Calculated properties

Compound	Space group	Method	Formation energy referenced to the Cmmm phases of IrGaO4 and IrCrO4 [meV/atom]	Voigt-Reuss-Hill Poisson ratio ν_VRH	Longitudinal sound speed in the polycrystalline material [km s⁻¹]	Transverse sound velocity vt of the polycrystalline aggregate [km s⁻¹]	Debye temperature derived from elastic moduli [K]
Ir2CrGaO8	Immm	PBEsol	-6.354	0.315	6.718	3.494	538.2